| compound | symmetry | system | theory | remark | result |
|---|---|---|---|---|---|
| gaseous Zn(SMe) | - | name: (methanethiolato)zinc | G0W0@ωB97X-D3(BJ)//ωB97X-D3(BJ) | not checked against measurements | binding energy of occupied level 7, counted from the highest, with levels of like energy grouped 17.2 eV; binding energy of occupied level 8, counted from the highest, with levels of like energy grouped 17.3 eV; binding energy of occupied level 9, counted from the highest, with levels of like energy grouped 19.9 eV; binding energy of occupied level 10, counted from the highest, with levels of like energy grouped 23.8 eV |
| 16-formula-unit rock-salt MgO supercell with 2 Ge_Mg and 2 V_Mg | - | stress-free P4mm structure, most stable ordering found, pseudocubic frame with a ≤ b ≤ c | PBEsol | not checked against measurements | lattice parameter along the a axis 4.151 Å; unit-cell dimension b 4.222 Å; lattice parameter c 4.222 Å; cell volume per formula unit 18.50 Å³ |
| AlN (aluminium nitride) | - | complex of Hf substituting for Al and the N vacancy, total magnetic moment 2 μB for q = 0 and 1 μB for q = -1 | HSE06 | the carrier changes its orbital on the way; from an extrapolated curve; such barriers missed their lab check, and real ones can be far lower | classical activation energy for electron capture at charge 0, from the CC diagram 0.15 eV |
| amorphous Al2O3 with fluorine, reconstructed | - | recoil ejection of AlF2 from the surface, outward-normal kick to the whole AlF2 group incl. shared ligands, 4 Al-O and 2 F-Al bonds to the surface, Al 2.99 Å below the highest atom, 1.11 nm² cell, 0 K | r2SCAN | a learned potential made the glass | mean partial charge from Bader analysis on the oxygen attached to it before momentum transfer -1.65 e |
| 4H-carborundum | No. 186 | complex of Ga substituting for Si and Sc substituting for Si, energetically preferred configuration in each charge state | r2SCAN | the pair may not be bound; its two charges lie on unlike sites or axes; not checked against measurements | transition level ε(-1/-2) measured from the VBM 0.96 eV; pressure coefficient of the (-1/-2) charge transition level with respect to the valence band edge 7 meV/GPa; pressure dependence of the (-1/-2) level depth below EC, d(EC − ET)/dP -5 meV/GPa |
| near-interface Si dangling bond with one Si–Si and two Si–O back bonds in a stack of SiO2 on Si0.75Ge0.25(110) coherently strained to Si | - | 1.4 Å into the amorphous SiO2 from interface 1, total charge 0, reaction: Si-H + NH3 → Si-NH2 + H2 | r2SCAN | one path at one site in one model; an end point may not be fully relaxed; not checked against measurements | initial-state energy relative to the isolated neutral passivated site and gas-phase NH3 0.23 eV; final-state energy minus the summed energies of the separate neutral passivated site and gas-phase NH3 molecule 0.20 eV |
| clean Si(001)-(2×1) surface | - | band of the symmetric Ge-H stretch of GeH2 bonded to two Ge (one mode per cell) at the reacting site after the step Ge2H6(g) → Ge2H5* + H* (at neighbouring atoms of two dimers in one row (bare Si and bare Ge)), cell covering 2.4 square nanometres | rev-vdW-DF2 | the product may have lower forms | harm. freq. 2033 cm⁻¹ |
| AlCpCl2 adsorbed on Al-terminated D023-ZrAl3(110) | - | - | detailed balance with unit sticking on RPBE//rev-vdW-DF2 | the same calculation in rev-vdW-DF2 missed its lab check on binding energies | lg(k_des/s⁻¹) at T = 200 °C 6.7; lg(k_des/s⁻¹) at T = 300 °C 8.6; lg(k_des/s⁻¹) at T = 400 °C 9.9 |
| Si dangling bond back-bonded to two Si and one O near the HfO2/Si(001) interface | - | 0.4 Å into the Si from interface 1, the upper (001) face of Si against HfO2, total charge 0, reaction: Si• + HCl → Si-Cl + H | HSE06 | one path at one site in one model; the released atom ends up bonded, not free; an end point may not be fully relaxed; more than one step, with one saddle converged; r2SCAN's zero-point terms may not suit the hybrids; not checked against measurements | transition-state energy relative to the isolated neutral dangling bond and gas-phase HCl 1.22 eV |
| reaction AlCl2* + CuI* → AlCl2I* + Cu* on Al/Cu-terminated θ-CuAl2(101) | - | - | RPBE//rev-vdW-DF2 | the saddle is only one stage's, and another may be higher; DFT didn't follow the whole path | activation energy Ea (reference: reactants adsorbed separately) 0.18 eV |
| bare (110) surface of RuO2 | - | ordered monolayer of the carboxylic acid C13H26O2 (R-COOH → RCOO* + H*, R = dodecyl, H* on a surface anion), 1-molecule cell, 2.55 molecules/nm² | BEEF-vdW on rev-vdW-DF2 geometries | not checked against measurements; r2SCAN+rVV10's magnetism here may be an artefact; without spin, though the layer may be magnetic | ΔE_rxn per molecule (vs uncoated surface + gas, negative if favourable) -3.07 eV |
| a-InGaZnO (In:Ga:Zn = 4:1:1) | - | O atom (bonded to 3 In; to 3 In and 1 Ga without the defect; 3.03 Å from the defect) at an O vacancy with one H 3.2 Å away (charge -1; as H on metal; the missing O was bonded to 2 In, 1 Ga and 1 Zn; the metals nearest to the vacant site are Ga at 1.5 Å, In at 1.9 Å, In at 2.1 Å, Ga at 3.7 Å and In at 3.8 Å) | r2SCAN | not checked against measurements; a learned potential made the glass; it may ionize in a larger cell; metals trap two of the electrons, and in HSE06 such forms are almost never as stable as charge +1; includes a lasting rearrangement of the glass; without the cell's charged background, about 0.2 eV higher per unit of positive charge; with the core hole its sign may differ | initial-state O 1s core-level binding energy shift relative to the O average in the defect-free film -0.69 eV; initial-state O 1s core-level shift (CLS) from the same atom's binding energy in the pristine structure -0.88 eV |
| amorphous HfO2 on amorphous In3GaZn2O8 | - | Zn atom (bonded to 3 O at 1.89 to 2.01 Å and 1 N at 1.96 Å; bonded to the added N; 1.4 Å into the amorphous In3GaZn2O8 from the interface) at an O vacancy with added NH (charge 0; 0.1 Å into the amorphous In3GaZn2O8 from the interface) in a stack | r2SCAN ΔSCF on HSE06 geometries | atoms' shifts narrowly missed their lab check; one small model of the interface; a lower structure may be missing | zinc 2p binding energy minus its average over the interior of the amorphous In3GaZn2O8 lacking the defect -0.43 eV |
| amorphous In-Zn oxide (In:Zn = 5:1) | - | O atom (bonded to 2 In and 2 Zn; 2.91 Å from the defect) at an O vacancy holding two H (charge +2; as one H on metal and a hydroxyl; the missing O was bonded to 3 In; nearest metals In at 2.0 Å, In at 2.1 Å, In at 2.3 Å, Zn at 3.4 Å and In at 3.6 Å) | HSE06 on r2SCAN geometries | such values missed their lab check; a learned potential made the glass | oxygen-17 quadrupolar coupling C_Q 2.86 MHz |
| the aqueous cleavage of the Ti-O bond of Ti(OH)3-OTi(OH)3 (a cluster model of TiO2) by H3PO4 | - | 1 further explicit water, etchant at 1 mol/L, an alternative to the lowest path found, a path on which the metal first binds the new group | r2SCAN-D4/SMD//B3LYP-D4 | this method missed its lab check; the metal has fewer neighbors than in many solids, so may react far more easily than its film; the metal may hold too few waters; ωB97M-V's barriers on metals are below measured ones; forms with a further bridge, which can be much lower, were left out | free energy of activation ΔG_act (25 °C, max. rise from reactants or any prior minimum) 49.6 kJ/mol |
| wurtzite GaN | P63mc | B on Ga's site next to Fe on Ga's site, charge 0, C1 symmetry, local vibrational mode: the highest of 7 | PBEsol at r2SCAN's lattice | may lie within the host's longitudinal optical band | harm. freq. 746 cm⁻¹ |
| amorphous In-Zn oxide (In:Zn = 1:2) | - | O atom (bonded to 1 In and 3 Zn at 1.97 to 2.37 Å), defect-free, quenched sample 3 | r2SCAN with semicore states | such values missed their lab check; a learned potential made the glass | oxygen-17 quadrupolar coupling C_Q 2.51 MHz |
| the aqueous half-reaction [WO2F4]²⁻ + e⁻ ⇌ [WO2F4]³⁻ | - | - | ωB97M-V/SMD//B3LYP-D4 with no outer waters and a literature proton hydration energy | this method missed its lab check; the method's mean absolute error on like measurements is 0.49 V | standard-state reduction potential referenced to SHE -1.89 V |
| NiSi (nickel monosilicide) | No. 62 | Br interstitial defect, Br_Si plus the kicked-out Si atom, p_Br2 = 1 bar, competing compounds not considered | r2SCAN | not checked against measurements; the small cell strains the interstitial, raising its energy | base-10 logarithm of the solid solubility of bromine at 100 °C in atoms per matrix atom -79.3; base-10 logarithm of the solid solubility of bromine at 400 °C in atoms per matrix atom -46.1; base-10 logarithm of the solid solubility of bromine at 800 °C in atoms per matrix atom -30.6 |
| dissociation step *I2 → 2 *I on the (0001) facet of Ti5Si3 terminated by both Si and Ti | - | - | optB88-vdW//rev-vdW-DF2 | the same calculation in rev-vdW-DF2 missed its lab check; the program warned about an electronic state; no saddle was found on the path; a reactant or product has no intact minimum | E_max of the proposed path vs. gas-phase reactant -2.56 eV |
| clean (-111) surface of monoclinic HfO2 | - | ordered monolayer of the carboxylic acid C8H8O2 (R-COOH → RCOO* + H*, R = benzyl, H* on a surface anion), 2-molecule cell, 4.58 molecules/nm² | r2SCAN+rVV10 on rev-vdW-DF2 geometries | this kind of calculation missed its lab check; such changes were mostly too negative | vacuum level shift ΔE_vac on coating, excluding band bending -0.89 eV |
| short-circuited Mo(110)/Pca2_1-Hf0.5Zr0.5O2(001)/Mo(110) heterostructure | - | 8-cation-plane ordered alloy film, Mo (bcc) strained to match, abrupt contacts, up-polarized single-domain state, P vs. cubic fluorite, top contact with 1/2 added N per terminal cation | RPBE on r2SCAN+rVV10 geometries | not checked against measurements | out-of-plane electric field in the film (negative when opposite to the polarization) 0.8 MV/cm |
| neutral Si–O bond hydrolysis in Si(OH)2F–OSi(OH)3 (SiO2 cluster model) in water | - | in neat water with 6 additional explicit waters, associative route | ωB97M-V/SMD//B3LYP-D4 | this method missed its lab check | ΔEel(separated reactants → reactant complex) -75.3 kJ/mol; TS1 electronic energy relative to the free reactants (Si-O bond forms) -46.7 kJ/mol; first-intermediate (adduct) electronic energy relative to the free reactants -59.7 kJ/mol; relative electronic energy of TS2 (H transfer, separated reactants as zero) -33.7 kJ/mol; ΔE_elec of INT2 (adduct) vs. separated reactants -49.9 kJ/mol; electronic energy of the hydrogen-transfer transition state (TS3) referenced to the infinitely separated reactants -32.4 kJ/mol |
| V_O near the interface of orthorhombic HfO2 with its (100) face on amorphous Al2O3 | - | layer: amorphous Al2O3, distance from interface 2: 1.9 Å, bonded atoms: 3 Al | HSE06 | one site in one model | total spin moment in charge state 0 0.00 μ_B; shortest distance between Al atoms on opposite sides of the vacancy, charge state 0 2.75 Å |